VFeP (No. 62) | PBEsol+DMFT | calculated energy gap 0.00 eV
ScIrGa (Pnma), (001) surface, 3.7 Å film | DFT-HSE06 | calculated energy gap 0.00 eV
Hf2ZrTiSe8 (No. 3) | HSE06+D3 | calculated energy gap 0.74 eV
full-Heusler HfPd2Sn | DFT-PBEsol | calculated energy gap 0.00 eV